DFT results

compound & space group & system & method & remark & surface formation energy [J m⁻²] \\
\hline
InAg$_{3}$Ca(100) & I4mm & 6.2 Å film & PET-OMAD-S (machine-learned potential) & - & 0.80 \\
AlInScN$_{3}$(010) & C2/c & 9.3 Å film & DFT (PBEsol) & - & 2.21 \\
AlB$_{2}$As$_{3}$(100) & I$\bar{4}$m2 & 7.1 Å film & DFT (PBEsol) & - & 1.00 \\
AlRu$_{4}$Ta$_{2}$Ti(110) & P4/mmm & 10.9 Å film & HSE06 hybrid DFT & doubtful: it includes the strain energy of another functional's geometry & 2.48 \\
La$_{2}$OSe$_{2}$(110) & Cmc2$_{1}$ & 8.0 Å film & DFT (PBEsol) & - & 0.89 \\
SnCr$_{4}$S$_{8}$(001) & F$\bar{4}$3m & 10.0 Å film & MACE-MPA-0 (machine-learned potential) & - & 0.27 \\
Sc$_{3}$Te$_{2}$Se$_{2}$(110) & C2/m & 11.1 Å film & HSE06 hybrid DFT & doubtful: it includes the strain energy of another functional's geometry & 0.60 \\
MnV$_{2}$Ti$_{2}$(110) & I4/mmm & 4.3 Å film & PET-OMat-S (machine-learned potential) & - & 2.10 \\
Ti2Mo2Rh & I4/mmm & (110) surface, 8.8 Å film & r2SCAN+SOC & doubtful: it includes the strain energy of another functional's geometry & 2.54 \\
CdPo & F-43m & (110) surface, 9.5 Å film & r2SCAN+D3(BJ) & doubtful: it includes the strain energy of another functional's geometry & 0.30 \\
BaPdInGa & R3m & (11-20) surface, 6.7 Å film & SevenNet-l3i5 (machine-learned potential) & - & 0.50 \\
Nb2PdSi2 & P4/mbm & (100) surface, 12.8 Å film & HSE06 hybrid DFT & doubtful: it includes the strain energy of another functional's geometry & 2.54 \\